At the r²SCAN level, tetragonal HfAg [P4/nmm, tetragonal] shows a density of states within about 0.2 eV of the Fermi energy of 0.509 states/eV per atom and an average Fermi velocity of 4.633 10⁵ m/s.
According to AM05, rhombohedral ordered InP0.8As0.2 [R3m, rhombohedral] has a calculated direct band gap of 0.303 eV.
At the r²SCAN level, GaAlAs2 [P3m1] shows a cell volume per atom of 23 Å³ per atom.
According to GGA-PBE, orthorhombic HfMoP2 [Imm2, orthorhombic] (-2.4% axial strain in the [100] direction) has a cell length a of 3.186 angstrom, a unit cell dimension b of 3.456 angstrom, a c-axis lattice parameter of 11.68 angstrom, a crystal density of 8.684 g/cm3, a mean nearest-neighbor separation of 2.500 angstrom and a shortest bond length from Hf to its first coordination sphere of 2.589 angstrom.